First-principles data

r2SCAN run on DyMo6S8 Chevrel phase finished: bare plasma frequency ω_pl = 1.49 eV, rms band velocity at the Fermi level = 2.06 ×10⁵ m/s, product of electrical resistivity ρ and carrier mean free path λ = 47.0 ×10⁻¹⁶ Ω m², minimum unscreened plasma frequency = 1.04 eV, largest principal plasma frequency = 2.11 eV, ρλ along the most favorable axis = 23.0 ×10⁻¹⁶ Ω m²
r2SCAN run on NiAlCr4S8 [No. 216] finished: largest local spin moment inside an integration sphere = 2.70 μB
r2SCAN run on NdCoGe [P4/nmm] finished: ε_2 at 3 eV excluding the intraband (Drude) term = 11, ε_2 at 5 eV excluding the intraband (Drude) term = 11
r2SCAN+U+rVV10 run on TlVBr4 [No. 12] finished: hole effective mass m_h* at 3° from [001] = 1.2 m_0, effective hole mass parallel to b = 4.8 m_0, effective mass of holes at 3° to the bc-plane normal = 19 m_0
r2SCAN run on Sc2Mg3Ga3 [No. 6] finished: ε_2 at 0.5 eV excluding the intraband (Drude) term = 58, ε_2 at 0.75 eV excluding the intraband (Drude) term = 36, ε_2 at 1 eV excluding the intraband (Drude) term = 40, ε_2 at 1.25 eV excluding the intraband (Drude) term = 34, ε_2 at 1.5 eV excluding the intraband (Drude) term = 27, ε_2 at 2 eV excluding the intraband (Drude) term = 24
r2SCAN run on Nb3Mn5Co3Al [No. 156] finished: formation energy = -0.10 eV/atom
r2SCAN run on potassium hexafluoroplatinate(V) (KPtF6) [No. 148] finished: local magnetic moment on Pt = 0.36 μB, local magnetic moment on F = 0.08 μB
r2SCAN run on BaSn3Ge [Cm] finished: CIE 1976 lightness = 82, CIELAB a* (+ red, − green) = 1, CIELAB b* = 1, CIELAB chroma = 2